First-principles data

compound	space group	system	experiment	method	result
gadolinium nickel oxide GdNiO2	C2/m, no. 12	-	-	r²SCAN+U	density 6.41 g/cm³; energy above competing phases 297 meV/atom
HgGe2Bi2	P-1	-	-	r²SCAN+rVV10	density 8.68 g/cm³; energy above competing phases 40 meV/atom; cohesive energy 2.75 eV/atom; states at Fermi level 0.06 per eV per atom
RhSiSb	C2/m, no. 12	-	-	r²SCAN+rVV10	density 7.24 g/cm³; energy above competing phases 100 meV/atom; cohesive energy 4.96 eV/atom; states at Fermi level 0.34 per eV per atom
La4Ti2TcO12	R-3	-	-	r²SCAN+U	density 6.58 g/cm³; energy above competing phases 4 meV/atom
erbium cobalt germanide ErCoGe	P6_3mc, no. 186	-	-	r2SCAN	density 9.23 g/cm³; energy above competing phases 72 meV/atom; states at Fermi level 0.34 per eV per atom
LaLuCu2O6	Pmn21	-	-	r²SCAN+U	density 7.46 g/cm³
orthorhombic MoF6	-	-	density 3.519 g/cm³ (orthorhombic, 77.16 K)	r²SCAN+U+rVV10	density 3.72 g/cm³; energy above competing phases -317 meV/atom
intermetallic VCu2Zn	Imm2, no. 44	-	-	r2SCAN	density 8.16 g/cm³; energy above competing phases 10 meV/atom; cohesive energy 3.54 eV/atom; states at Fermi level 0.41 per eV per atom
MnB4O7	Pmn2_1, no. 31	-	-	r²SCAN+U	density 3.61 g/cm³; energy above competing phases 65 meV/atom
barium ruthenium phosphide Ba3Ru2P4	P4_12_12, no. 92	-	-	r2SCAN	density 5.05 g/cm³; energy above competing phases 273 meV/atom; cohesive energy 4.46 eV/atom; states at Fermi level 0.46 per eV per atom
copper nickel fluoride Cu2NiF8	P2/c, no. 13	-	-	r²SCAN+U	density 4.75 g/cm³; energy above competing phases 24 meV/atom
Au2Sc2SnS4	P3m1	-	-	r²SCAN+rVV10	density 6.05 g/cm³; energy above competing phases 136 meV/atom; cohesive energy 4.75 eV/atom; states at Fermi level 0.19 per eV per atom
Sb2SiS6	C2/c, no. 15	-	-	r2SCAN	density 3.18 g/cm³; energy above competing phases -5 meV/atom; cohesive energy 3.48 eV/atom
GeNCl	Pca21	no spin	-	r²SCAN+rVV10	density 3.47 g/cm³; cohesive energy 4.01 eV/atom
RuWO4	Cmm2	-	-	r²SCAN+rVV10	density 8.91 g/cm³; cohesive energy 6.22 eV/atom
rubidium silver iron fluoride RbAgFeF6	P-42_1m, no. 113	-	-	r²SCAN+U	density 4.11 g/cm³; energy above competing phases 35 meV/atom
zirconium tungsten oxide Zr2WO7	P2_1, no. 4	-	-	r²SCAN+rVV10	density 6.59 g/cm³; energy above competing phases 33 meV/atom; cohesive energy 7.21 eV/atom
ScMo2N3	Fdd2	-	-	r2SCAN	density 7.40 g/cm³; energy above competing phases 11 meV/atom; cohesive energy 6.02 eV/atom
Cd5Mn2Fe8Ga6S28	P1, no. 1	-	-	r2SCAN	density 3.69 g/cm³; energy above competing phases 26 meV/atom; cohesive energy 3.76 eV/atom
CuFeInO4	P21/m	-	-	r²SCAN+U	density 6.04 g/cm³; energy above competing phases 28 meV/atom
CrZr2AsSe4	C2/m, no. 12	-	-	r²SCAN+rVV10	density 5.64 g/cm³; cohesive energy 4.80 eV/atom; states at Fermi level 0.303 per eV per atom
VSbP	Cm, no. 8	-	-	r²SCAN+rVV10	density 5.96 g/cm³; energy above competing phases 131 meV/atom; cohesive energy 4.25 eV/atom; states at Fermi level 0.49 per eV per atom
ThCr2Si2-type BaPd2As2	-	-	-	r2SCAN	density 7.80 g/cm³; energy above competing phases 25 meV/atom; cohesive energy 4.02 eV/atom; states at Fermi level 0.43 per eV per atom
titanium niobium oxide TiNb2O5	P1, no. 1	-	-	r²SCAN+U	density 5.73 g/cm³; energy above competing phases 137 meV/atom
tungsten iron silicide WFeSi	F-43m, no. 216	-	-	r2SCAN	density 10.62 g/cm³; cohesive energy 5.93 eV/atom
intermetallic TiTl2	P-3m1, no. 164	-	-	optB86b-vdW	density 10.95 g/cm³; states at Fermi level 1.164 per eV per atom
GeSb2Se6	P-31m, no. 162	-	-	r²SCAN+rVV10	density 5.57 g/cm³; energy above competing phases 87 meV/atom; cohesive energy 3.05 eV/atom; states at Fermi level 0.40 per eV per atom
cadmium manganese titanium oxide CdMn3Ti2O8	Imm2, no. 44	-	-	r²SCAN+U	density 4.93 g/cm³
spinel Ti2SiN4	-	-	-	r2SCAN	density 4.30 g/cm³; energy above competing phases 162 meV/atom; cohesive energy 6.14 eV/atom; states at Fermi level 0.05 per eV per atom
bismuth bromide BiBr	P-3m1, no. 164	-	-	optB86b-vdW	density 5.26 g/cm³; energy above competing phases 261 meV/atom; states at Fermi level 0.00 per eV per atom
intermetallic Ni2Bi	Cmcm, no. 63	-	-	r²SCAN+rVV10	density 10.20 g/cm³; energy above competing phases 93 meV/atom; cohesive energy 4.03 eV/atom; states at Fermi level 0.79 per eV per atom
aluminum molybdenum oxide Al2MoO6	P2_1/c, no. 14	-	-	r2SCAN	density 4.49 g/cm³; energy above competing phases 67 meV/atom; cohesive energy 6.03 eV/atom